First-principles data

Formula	System	Theory	Remark	⁷¹Ga quadrupole coupling C_Q (eQV_zz/h) [MHz]
amorphous InGaZnO4	Ga atom (bonded to 5 O; 3.94 Å from the defect) at an O vacancy holding one H (charge +1; as H on metal; the missing O was bonded to 1 Ga and 2 Zn; nearest metals Zn at 1.8 Å, Zn at 2.6 Å, Ga at 3.5 Å, Zn at 3.6 Å and Zn at 3.6 Å)	HSE06 on r²SCAN geometries	such values missed their lab check; a learned potential made the glass; includes a lasting rearrangement of the glass	14.4